## tetragonal MnAl3 (No. 136)
DFT-HSE06 results
remark: doubtful: it includes the strain energy of another functional's geometry
ΔHf: 0.1 eV/atom
measured: MnAl3 (phase not stated): formation enthalpy -15.3 kcal/mol, or -0.166 eV/atom (298 K)

## Be3ZnSe4 (P-43m), Cu substituting for Zn, 1 in 8
DFT-r2SCAN results
a-axis lattice constant: 5.287 Å
average bond length at the dopant site (4 nearest neighbors): 2.369 Å
relative change in mean atomic volume: -0.327 %

## MgSc3In2, (110) slab, approximately 8 Å thick
DFT (LDA) results
E_vac − EF: 4.1 eV

## Pt3Pd2, (110) film, about 8 Å thick ({100} on the underlying cubic axes)
DFT (LDA) results
density of electronic states g(E) within roughly 0.2 eV on either side of the Fermi level: 1.769 states/eV per atom

## tetragonal Zr4N5 (No. 87)
DFT-r2SCAN results
a-axis lattice constant: 7.261 Å
cell parameter along the c axis: 4.458 Å
density: 6.145 g/cm^3
mean nearest-neighbor separation: 2.188 Å
min. internuclear distance: 2.183 Å

## tetragonal PtSi (No. 140), (110) surface plane, film thickness 11.6 Å
MS-PBEl results
density of electronic states g(E) within roughly 0.2 eV on either side of the Fermi level: 0.249 states/eV per atom

## Hf4Ti3C2N5 (R3m)
PET-OMat-S (machine-learned potential) results
single-crystal elastic constant C44: 168.6 GPa
ν (Hill average): 0.231

## orthorhombic PtPd8Sn2 (No. 71)
DFT-HSE06 results
remark: doubtful: it includes the strain energy of another functional's geometry
ΔHf: -0.5 eV/atom

## trigonal Rb2LiCrBr6 (No. 164), (10-10) surface plane, film thickness 6.3 Å
DFT-HSE06 results
ionisation energy: 6.5 eV

## full-Heusler MnCo2Sn
DFT-PBEsol results
density of electronic states g(E) within roughly 0.4 eV on either side of the Fermi level: 0.450 states/eV per atom
degree of spin polarisation around EF: 48.95 %
largest local magnetic moment (spin contribution): 3.146 μ_B
measured: ordered moment 3.6 μB (L2_1, for Mn)

## monoclinic Cr2Rh3Pt4 (No. 12)
DFT-PBEsol results
remark: not the ground state; without LO-TO splitting
maximum zone-center phonon frequency (no LO-TO splitting): 230 cm-1

## monoclinic In6N2AsPSb2 (No. 8)
DFT-PBEsol results
density of electronic states g(E) within roughly 0.4 eV on either side of the Fermi level: 0.191 states/eV per atom
highest zone-center phonon frequency of the computed cell: 482.5 cm-1
mixing energy relative to In3NAsSb and In3NPSb in the P3m1 structure: 0.194 meV/atom

## tetragonal HgS (No. 136), neutral sulfur vacancy (V_S), supercell of 32 atoms, under mercury-rich conditions
DFT-HSE06 results
remark: doubtful: it includes the strain energy of another functional's geometry
defect formation energy: 1.0 eV

## hexagonal La3IrNi2Sn3 (No. 189)
DFT-r2SCAN results
a-axis lattice constant: 7.484 Å
cell parameter along the c axis: 4.185 Å
density: 8.856 g/cm^3
mean nearest-neighbor separation: 2.906 Å
min. internuclear distance: 2.803 Å

## monoclinic In6NPAs4 (No. 6), neutral indium vacancy (V_In) (site 5 of 6), 24-atom host supercell, chemical potentials taken from the elemental phases
MS1 results
remark: doubtful: it includes the strain energy of another functional's geometry
defect formation energy: 2.4 eV

## orthorhombic TiMoAg3Al3 (No. 47)
rMS-RPBEl results
density of electronic states g(E) within roughly 0.4 eV on either side of the Fermi level: 0.673 states/eV per atom

## TiFe2Co5 (I4/mmm)
DFT-r2SCAN results
remark: doubtful
magnetization M: 1.7 Bohr magnetons per atom

## Heusler Co2MnGa, neutral cobalt vacancy (V_Co), periodic cell with 32 atoms
DFT-r2SCAN results
density of electronic states g(E) within roughly 0.4 eV on either side of the Fermi level: 0.759 states/eV per atom
degree of spin polarisation around EF: -0.03 %
cell spin magnetic moment: 36.36 μ_B
largest local magnetic moment (spin contribution): 3.272 μ_B

## cubic MgTiIrGa (No. 216), (110) surface plane, film thickness 6.6 Å
DFT-r2SCAN results
surface formation energy: 1.7 J/m²

## cubic Pt7Cu (No. 225), lead substitutional on copper (Pb_Cu), 1 out of 4
DFT-PBEsol results
density of electronic states g(E) within roughly 0.4 eV on either side of the Fermi level: 1.102 states/eV per atom

## K3TcC4N4O2 (P-1)
PBE0 results
calculated max. energy gap near EF: 4.621 eV
calculated HOMO-LUMO gap: 4.621 eV

## Ta2AlC MAX phase (P63/mmc), Ir substituting for Ta, 1 in 16
MS0 results
remark: doubtful: it includes the strain energy of another functional's geometry
energy of substitution: 2.2 eV

## Cd3Zn2S3Se2 (Imm2), neutral Cd vacancy (next to 2 S and 2 Se), 30-atom cell, from the pure elements
DFT-r2SCAN results
defect formation energy: 3.5 eV

## rhombohedral YRh4Ga2Al (No. 166), neutral rhodium-on-gallium antisite defect (Rh_Ga), periodic cell with 32 atoms
r2SCAN+SOC results
density of electronic states g(E) within roughly 0.4 eV on either side of the Fermi level: 0.354 states/eV per atom